First-principles data

1. a-InGaZnO$_4$ (low density, 5.53 g/cc), O atom (bonded to 2 Ga and 1 Zn at 1.83 to 2.01 Å), defect-free, melt-quenched sample 1: r2SCAN with semicore states (remark: such values missed their lab check; a learned potential made the glass) electric quadrupole coupling constant C_Q of the O-17 nucleus 5.35 MHz